compound; symmetry; system; method; remark; result
CSi7; R3; -0.5% uniaxial strain along [11-20]; GFN1-xTB (tight binding); -; atomic volume 17.3 Å³ per atom
TaTi₂C₂Si; No. 187; -; AM05; doubtful: it includes the strain energy of another functional's geometry; E_form -0.85 eV atom⁻¹